## amorphous GaZnO_x (Ga/Zn = 5/1), O atom (bonded to 2 Ga and 1 Zn; 2.96 Å from the defect) at an O vacancy (charge 0; the missing O was bonded to 3 Ga; nearest metals Ga at 1.6 Å, Ga at 1.6 Å, Ga at 2.9 Å, Zn at 3.7 Å and Ga at 3.7 Å)
r2SCAN results
remark: such values missed their lab check; a learned potential made the glass
oxygen-17 quadrupolar coupling C_Q: 5.04 MHz
electric-field-gradient (EFG) asymmetry η: 0.47